DFT results

## pristine TiN(100) after an uptake of 8.4 H atoms nm⁻², recoil ejection of TiH from the surface, kick along the outward normal to the group TiH as a whole, which has 4 Ti-N and 1 Ti-H bonds to the surface and whose Ti lies 2.78 Å below the highest atom, 0.71 nm² cell at 0 K, one trajectory after a recoil of 8.8 eV
r2SCAN molecular dynamics results
perpendicular kinetic energy E⊥ of TiH at 8.8 fs: 7.91 eV
perpendicular kinetic energy E⊥ of TiH at 19.1 fs: 6.14 eV
perpendicular kinetic energy E⊥ of TiH at 29.49 fs: 4.40 eV
perpendicular kinetic energy E⊥ of TiH at 42.99 fs: 2.70 eV
perpendicular kinetic energy E⊥ of TiH at 60.99 fs: 1.62 eV
perpendicular kinetic energy E⊥ of TiH at 81.99 fs: 1.08 eV